{"compound": "Rh2Sn in contact with zinc oxide (0001)", "method": "r²SCAN", "energy per unit interface area [J m-2]": 1.27}
{"compound": "sodium in contact with gallium nitride (10-10)", "method": "r²SCAN", "energy per unit interface area [J m-2]": 1.16}